Computed values

Crystal  Symmetry  Case  Method  Result
Fr2LiGdI6  Fm-3m  155Gd Mössbauer spectrum  r²SCAN+rVV10  δ(Gd) relative to the SmPd<sub>3</sub> source 0.54 mm/s; electric quadrupole interaction parameter eQV_zz for gadolinium 0.00 mm/s
Gd<sub>2</sub>O<sub>2</sub>Se  P-3m1, no. 164  Mössbauer hyperfine parameters of 155Gd  r²SCAN  δ(Gd) relative to the SmPd<sub>3</sub> source 0.52 mm/s; electric quadrupole interaction parameter eQV_zz for gadolinium -0.33 mm/s; principal EFG component V<sub>zz</sub> at the Gd site -0.75 ×10²¹ V/m²; Gd quadrupolar asymmetry parameter η<sub>Q</sub> 0.01
GdCuSi<sub>2</sub>  Cmcm, no. 63  Mössbauer hyperfine parameters of 155Gd  r²SCAN  δ(Gd) relative to the SmPd<sub>3</sub> source 0.63 mm/s; electric quadrupole interaction parameter eQV_zz for gadolinium 0.12 mm/s; principal EFG component V<sub>zz</sub> at the Gd site 0.27 ×10²¹ V/m²; Gd quadrupolar asymmetry parameter η<sub>Q</sub> 0.78
GdYF<sub>6</sub>  P-6, no. 174  Mössbauer hyperfine parameters of 155Gd  r²SCAN  δ(Gd) relative to the SmPd<sub>3</sub> source 0.62 mm/s; electric quadrupole interaction parameter eQV_zz for gadolinium -2.13 mm/s; principal EFG component V<sub>zz</sub> at the Gd site -4.84 ×10²¹ V/m²; Gd quadrupolar asymmetry parameter η<sub>Q</sub> 0.00
GdYV<sub>2</sub>O<sub>8</sub>  I-4m2, no. 119  Mössbauer hyperfine parameters of 155Gd  r²SCAN  δ(Gd) relative to the SmPd<sub>3</sub> source 0.59 mm/s; electric quadrupole interaction parameter eQV_zz for gadolinium 3.36 mm/s; principal EFG component V<sub>zz</sub> at the Gd site 7.63 ×10²¹ V/m²; Gd quadrupolar asymmetry parameter η<sub>Q</sub> 0.00
GdCoGe  Pnma, no. 62  Mössbauer hyperfine parameters of 155Gd  r²SCAN  δ(Gd) relative to the SmPd<sub>3</sub> source 0.38 mm/s; electric quadrupole interaction parameter eQV_zz for gadolinium -3.66 mm/s; principal EFG component V<sub>zz</sub> at the Gd site -8.32 ×10²¹ V/m²; Gd quadrupolar asymmetry parameter η<sub>Q</sub> 0.80
GdHSe  P-6m2  155Gd Mössbauer spectrum  r²SCAN  δ(Gd) relative to the SmPd<sub>3</sub> source 0.60 mm/s; electric quadrupole interaction parameter eQV_zz for gadolinium 2.94 mm/s; principal EFG component V<sub>zz</sub> at the Gd site 6.67 ×10²¹ V/m²; Gd quadrupolar asymmetry parameter η<sub>Q</sub> 0.02
GdMnO<sub>3</sub>  Pnma, no. 62  Mössbauer hyperfine parameters of 155Gd  r²SCAN  δ(Gd) relative to the SmPd<sub>3</sub> source 0.55 mm/s; electric quadrupole interaction parameter eQV_zz for gadolinium -5.22 mm/s; principal EFG component V<sub>zz</sub> at the Gd site -11.9 ×10²¹ V/m²; Gd quadrupolar asymmetry parameter η<sub>Q</sub> 0.27
Gd2YMg3RhIr2  Amm2  155Gd Mössbauer spectrum  r²SCAN  δ(Gd) relative to the SmPd<sub>3</sub> source 0.13 mm/s; electric quadrupole interaction parameter eQV_zz for gadolinium 2.87 mm/s; principal EFG component V<sub>zz</sub> at the Gd site 6.51 ×10²¹ V/m²; Gd quadrupolar asymmetry parameter η<sub>Q</sub> 0.63
GdMo<sub>16</sub>O<sub>44</sub>  P1, no. 1  Mössbauer hyperfine parameters of 155Gd  r²SCAN  δ(Gd) relative to the SmPd<sub>3</sub> source 0.62 mm/s; electric quadrupole interaction parameter eQV_zz for gadolinium -3.50 mm/s; principal EFG component V<sub>zz</sub> at the Gd site -7.96 ×10²¹ V/m²; Gd quadrupolar asymmetry parameter η<sub>Q</sub> 0.95
GdAl<sub>2</sub>  Fd-3m, no. 227  Mössbauer hyperfine parameters of 155Gd  r²SCAN  δ(Gd) relative to the SmPd<sub>3</sub> source 0.40 mm/s; electric quadrupole interaction parameter eQV_zz for gadolinium 0.00 mm/s
hcp Gd  -  Mössbauer hyperfine parameters of 155Gd  r²SCAN  δ(Gd) relative to the SmPd<sub>3</sub> source 0.03 mm/s; electric quadrupole interaction parameter eQV_zz for gadolinium 0.67 mm/s; principal EFG component V<sub>zz</sub> at the Gd site 1.52 ×10²¹ V/m²; Gd quadrupolar asymmetry parameter η<sub>Q</sub> 0.00
GdFe<sub>2</sub>AsN  Cmcm, no. 63  Mössbauer hyperfine parameters of 155Gd  r²SCAN  δ(Gd) relative to the SmPd<sub>3</sub> source 0.63 mm/s; electric quadrupole interaction parameter eQV_zz for gadolinium 4.61 mm/s; principal EFG component V<sub>zz</sub> at the Gd site 10.5 ×10²¹ V/m²; Gd quadrupolar asymmetry parameter η<sub>Q</sub> 0.23
monoclinic Gd<sub>2</sub>Mo<sub>3</sub>O<sub>12</sub>  -  Mössbauer hyperfine parameters of 155Gd  r²SCAN  δ(Gd) relative to the SmPd<sub>3</sub> source 0.58 mm/s; electric quadrupole interaction parameter eQV_zz for gadolinium -2.44 mm/s; principal EFG component V<sub>zz</sub> at the Gd site -5.53 ×10²¹ V/m²; Gd quadrupolar asymmetry parameter η<sub>Q</sub> 0.34
GdOs<sub>2</sub>B<sub>2</sub>  Fddd, no. 70  Mössbauer hyperfine parameters of 155Gd  r²SCAN  δ(Gd) relative to the SmPd<sub>3</sub> source 0.46 mm/s; electric quadrupole interaction parameter eQV_zz for gadolinium -5.60 mm/s; principal EFG component V<sub>zz</sub> at the Gd site -12.7 ×10²¹ V/m²; Gd quadrupolar asymmetry parameter η<sub>Q</sub> 0.57
GdP<sub>5</sub>  P2<sub>1</sub>/m, no. 11  Mössbauer hyperfine parameters of 155Gd  r²SCAN  δ(Gd) relative to the SmPd<sub>3</sub> source 0.54 mm/s; electric quadrupole interaction parameter eQV_zz for gadolinium 4.78 mm/s; principal EFG component V<sub>zz</sub> at the Gd site 10.9 ×10²¹ V/m²; Gd quadrupolar asymmetry parameter η<sub>Q</sub> 0.34